DFT results

Ag2Cr2O7 [C2/m], V substituting for Cr, 1 in 6
functional: DFT-PBEsol
remark: doubtful
cell spin magnetic moment: 0.235 Bohr magnetons
max. atomic spin moment m_s: 0.031 Bohr magnetons

Ga2BAs2Sb [No. 44]
functional: DFT-HSE06
bulk elastic modulus: 81 GPa

Zr2Zn3 [No. 63]
functional: DFT-r2SCAN
E_f: -0.31 eV atom⁻¹

BaWO4 [C2/c], S substituting for O, 1 in 16
functional: HISS
calculated maximum bandgap in the neighbourhood of the Fermi energy: 5.324 eV
calculated E_gap (HOMO-LUMO): 5.324 eV

ScInS3, Y(Sc) center in a sheet, 1 out of 4
functional: DFT-PBEsol
remark: doubtful
ionization energy: 6.43 eV

Ti3CoIr2Rh3Al3 [Imm2]
functional: MACE-MPA-0 (machine-learned potential)
remark: doubtful: it relaxed to a cell whose proportions differ from the given one's by over 8%
E_f: -0.92 eV atom⁻¹

Rh3Ga2Al2 [R-3m], Sn substituting for Al, 1 in 8
functional: r2SCAN+SOC
density of states within about 0.4 eV of the Fermi energy: 0.387 states/eV per atom

Sn7Ge9 [No. 1], neutral V(Sn) center (site 6 of 7), 32-atom host supercell, Sn-rich regime
functional: DFT (LDA)
remark: doubtful: it includes the strain energy of another functional's geometry
defect formation enthalpy ΔH_f: 2.27 eV

ZrTiSi2O8 [No. 119]
functional: DFT-PBEsol
50th-percentile optical transition energy: 7.346 eV

TaV2Ga [P4/mmm], Sn substituting for Ga, 25% Sn
functional: PBEsol+SOC
density of states within about 0.4 eV of the Fermi energy: 0.907 states/eV per atom

Ag7AuAl6 [No. 38]
functional: DFT-r2SCAN
remark: doubtful: the cell and its end members may not have kept one structure
ΔE_mix vs. I4/mmm Au4Al3 and I4/mmm Ag4Al3: 1.637 meV/atom

MgYZn2In [F222]
functional: vdW-DF-cx
density of states within about 0.4 eV of the Fermi energy: 0.467 states/eV per atom

ZrTiCo2Ni12 [No. 139]
functional: PBEsol+DMFT
largest long-lived d-shell local moment in the paramagnetic state: 1.497 Bohr magnetons
largest unscreened (instantaneous) d-shell local moment: 1.815 Bohr magnetons

YTiNbIr2 [No. 119], Ni(Ir) center, 1 out of 10
functional: PET-OMat-S (machine-learned potential)
ΔE_sub: 1.39 eV

Sc3PtGa2Al3 [P-62m], Zr substituting for Sc, 1 in 9
functional: DFT-PBEsol
density of states within about 0.4 eV of the Fermi energy: 0.316 states/eV per atom

MoVS4, neutral v(S) center (next to 2 Mo and 1 V) in a sheet, simulation box of 36 atoms
functional: DFT-r2SCAN
E_vac − E_F: 5.89 eV

Mg2La3Ag(110) slab [No. 123], 11.0-Å-thick slab
functional: HSEsol
calculated band gap: 0.00 eV

Ge2Si3(110) slab [No. 15], H-passivated thin film, t = 9.3 Å
functional: DFT-r2SCAN
CBM depth below vacuum: 3.32 eV

Ga4PAs3 [No. 156], neutral P(Ga) center (site 6 of 8), simulation box of 48 atoms
functional: BEEF-vdW
calculated E_gap (HOMO-LUMO): 0.000 eV

HfZr2CN2(110) slab [No. 139], 11.4-Å-thick slab
functional: r2SCAN+rVV10
remark: doubtful: it includes the strain energy of another functional's geometry
surface energy σ: 1.96 J/m²

hcp erbium metal
functional: PBEsol+SOC
net magnetic moment μ: 2.19 Bohr magnetons per atom
measured: saturation moment per atom 9.1 μB

Hf2ZrScAl6 [No. 5]
functional: PET-OMat-S (machine-learned potential)
atomic volume: 18.6 Å^3/atom

Ga2Si2O7 [P21/c], (010) surface, 4.7 Å film
functional: DFT-PBEsol
ionization energy: 7.48 eV

Be2ZnTe3 [No. 9]
functional: DFT-r2SCAN
calculated band gap: 2.39 eV